Computed values

* a-Ga-Zn-O (cation ratio Ga:Zn = 2:1), Ga atom (bonded to 4 O; 3.73 Å from the defect) at an O vacancy holding two H (charge 0; as two H on metals; the missing O was bonded to 3 Ga; nearest metals Ga at 1.6 Å, Ga at 2.2 Å, Ga at 3.1 Å, Zn at 3.2 Å and Ga at 3.3 Å): HSE06 on r²SCAN geometries (remark: such values missed their lab check; a learned potential made the glass) ⁷¹Ga NMR quadrupolar coupling parameter C_Q 23.8 MHz
* melt-quenched amorphous InGaZnO$_4$ (quench rate 3 K/ps), Ga atom (bonded to 4 O; to 5 O without the defect; 2.05 Å from the defect) at an O vacancy holding one H (charge -1; as H on metal; the missing O was bonded to 2 Ga and 1 Zn; nearest metals Zn at 1.4 Å, Ga at 1.4 Å, Ga at 2.0 Å, Zn at 3.4 Å and Zn at 3.7 Å): HSE06 on r²SCAN geometries (remark: such values missed their lab check; a learned potential made the glass; it may ionize in a larger cell; metals trap two of the electrons, and in HSE06 such forms are almost never as stable as charge +1) ⁷¹Ga NMR quadrupolar coupling parameter C_Q -27.7 MHz
* amorphous Ga-Zn oxide (Ga:Zn = 1:2), Ga atom (bonded to 4 O; 3.88 Å from the defect) at an O vacancy (charge 0; the missing O was bonded to 1 Ga and 3 Zn; nearest metals Zn at 1.5 Å, Ga at 1.7 Å, Zn at 2.0 Å, Zn at 3.1 Å and Zn at 3.2 Å): LAK on r²SCAN geometries (remark: such values missed their lab check; a learned potential made the glass) ⁷¹Ga NMR quadrupolar coupling parameter C_Q 17.2 MHz
* amorphous In-Ga-Zn oxide (In:Ga:Zn = 1:3:2), Ga atom (bonded to 4 O; 3.88 Å from the defect) at interstitial H (charge +1; as a hydroxyl; nearest metals Ga at 2.5 Å, Zn at 2.7 Å, In at 2.8 Å, Ga at 3.4 Å and Ga at 3.4 Å): HSE06 on r²SCAN geometries (remark: such values missed their lab check; a learned potential made the glass) ⁷¹Ga NMR quadrupolar coupling parameter C_Q 15.7 MHz
* amorphous In-Ga-Zn oxide (In:Ga:Zn = 1:2:1), Ga atom (bonded to 5 O; 3.77 Å from the defect) at an O vacancy (charge 0; the missing O was bonded to 1 In, 2 Ga and 1 Zn; nearest metals Ga at 1.6 Å, In at 1.7 Å, Ga at 2.5 Å, Zn at 2.6 Å and In at 3.8 Å): HSE06 on r²SCAN geometries (remark: such values missed their lab check; a learned potential made the glass) ⁷¹Ga NMR quadrupolar coupling parameter C_Q -14.2 MHz
* amorphous In-Ga oxide (In:Ga = 1:1), Ga atom (bonded to 4 O; 2.55 Å from the defect) at an O vacancy (charge +2; the missing O was bonded to 1 In and 3 Ga; nearest metals In at 2.0 Å, Ga at 2.3 Å, Ga at 2.5 Å, Ga at 2.6 Å and Ga at 2.9 Å): r2SCAN (remark: such values missed their lab check; a learned potential made the glass; the sign means little, as η is near 1) ⁷¹Ga NMR quadrupolar coupling parameter C_Q -7.9 MHz, η$_Q$ 0.99
* amorphous 10:1:1 indium-gallium-zinc oxide, Ga atom (bonded to 4 O at 1.80 to 1.88 Å) (the higher in coupling of 2 such), defect-free, quenched sample 4: HSE06 on r²SCAN geometries (remark: such values missed their lab check; a learned potential made the glass) ⁷¹Ga NMR quadrupolar coupling parameter C_Q 19.8 MHz
* a-Ga-Zn-O (cation ratio Ga:Zn = 5:1), Ga atom (bonded to 4 O at 1.84 to 1.87 Å) (the higher in coupling of 2 such), defect-free, quenched sample 2: HSE06 on r²SCAN geometries (remark: such values missed their lab check; a learned potential made the glass) ⁷¹Ga NMR quadrupolar coupling parameter C_Q 14.0 MHz